First-principles data

According to DFT (PBEsol), a (11-20) slab of PtFeSi4 (R-3m) (slab thickness = 7.6 Å) (remark: doubtful) has an average nearest-neighbour interatomic distance of 2.295 Å, a slab thickness between the outermost nuclei of 5.846 Å and a shortest interatomic distance of 2.251 Å.